{"compound": "tetragonal Mg4Au5Al", "space_group": "P4/mmm", "method": "DFT (r2SCAN)", "bulk modulus [GPa]": 99}
{"compound": "tetragonal Sc5GaAl4", "space_group": "P4/mmm", "method": "DFT (r2SCAN)", "volume per atom [Å^3/atom]": 19.1}